Calculated properties

formula; symmetry; case; method; remark; work function φ [eV]
AuGaLi2; F-43m, #216; (110) surface, 8.7 Å film; r²SCAN+SOC; -; 3.92
FNbSb; R3m, #160; (11-20) surface, 4.6 Å film; DFT (PBEsol); -; 3.79
Ta2AsP; Imm2; (100) surface, 6.7 Å film; DFT (PBE); -; 4.85
NiPtSi2; -; film with its surfaces parallel to the (010) planes, about 12 Å thick (on the ordered crystal's own axes), with Pd for the outermost Pt; r2SCAN meta-GGA; -; 4.34
NbS4W; Pm, #6; two-dimensional crystal, 1 layer; r2SCAN meta-GGA; -; 6.05
AgCu; P3m1, #156; (11-20) surface, 6.9 Å film; DFT (PBEsol); -; 4.38
L12 Au3Cu; -; (111) surface, 4.6 Å film; r2SCAN meta-GGA; doubtful; 5.28
N3Ti2Zr; P-3m1, #164; (10-10) surface, 8.0 Å film; DFT (PBE); -; 4.01
FeB-type BMn; -; (001) surface, 6.1 Å film; DFT-LDA; -; 4.72
B2 CoFe; Pm-3m; (110) surface, 6.0 Å film; r2SCAN meta-GGA; -; 4.85
Fe2PdPt; Pmmm, #47; (110) surface, 8.7 Å film; DFT (PBEsol); -; 5.02
C16 NiZr2; I4/mcm, #140; (101) surface, 6.0 Å film; DFT (PBEsol); -; 3.65
IrSi2Ti; -; film with its surfaces parallel to the (100) planes, about 8 Å thick (on the ordered crystal's own axes); DFT (PBEsol); -; 4.76
NZr; -; film with its surfaces parallel to the (10-10) planes, about 8 Å thick, with Ta for the outermost Zr; HSE06 hybrid DFT; doubtful: this k-mesh is coarse for a metal; 3.74
HfN4NbZr2; P-6m2, #187; (11-20) surface, 7.7 Å film; DFT (PBEsol); -; 3.93
Bi2NiPd; P-3m1, #164; (11-20) surface, 6.4 Å film; DFT (PBEsol); -; 4.34